DFT-r2SCAN predicts that N substituting for O (site 1 of 8) in HfNb2TiO8 (Pm) (1 in 16) has a unit cell dimension a of 6.434 angstrom, a cell length b of 4.004 angstrom, a unit-cell parameter c of 8.617 angstrom, a mean dopant-site bond length (CN = 3) of 1.958 angstrom and a volumetric strain based on volume per atom of 1.167 %.
DFT (LDA) gives ordered MgAl0.5Ga1.5O4 (#166) a theoretical Eg of 3.54 eV.
rVV10 gives a 2D sheet of In5GaTeSe5 (#8) (2 layers) (remark: doubtful) an ionization energy of 5.52 eV.
AM05 predicts that a gold-for-magnesium substitution (Au_{Mg}) (4-fold site) in Mg9Si5 (#176) (1 in 18) has a near-Fermi-level density of states (DOS, window half-width ≈ 0.4 eV) of 0.224 states/eV per atom.
DFT-PBEsol predicts that a (001) film of La5P4As (about 11 Å thick ({110} on the underlying cubic axes), with Nd for the outermost La) has a theoretical Eg of 0.00 eV.
optB88-vdW predicts that a neutral aluminum monovacancy (V_{Al}) (site 5 of 6) in NiAgCu2Al6 (#8) (30-atom cell) has a near-Fermi-level density of states (DOS, window half-width ≈ 0.4 eV) of 0.227 states/eV per atom.
DFT-HSE06 predicts that the (001) surface of FeAl (Imma) (4.1 Å film) (remark: doubtful: the cells may be in different spin or electronic states, so their differences needn't come from the stated change) has a near-Fermi-level density of states (DOS, window half-width ≈ 0.2 eV) of 0.180 states/eV per atom, a degree of spin polarisation around EF of 17.59 % and a highest spin magnetic moment among all atomic sites of 3.017 μ_B.
DFT-HSE06 gives chalcopyrite CdGeP2 (I-42d) a C44 of 53.58 GPa, a ν_VRH of 0.272, an isotropic aggregate VP of 5.298 km s⁻¹, a shear sound speed (polycrystalline) of 2.964 km s⁻¹ and an elastic-constant Debye temperature TD of 348.2 K. Experiment gives CdGeP2 (I-42d) a Debye temperature of 340 K (chalcopyrite, calorimetric, 0 K value, low-temperature specific heat).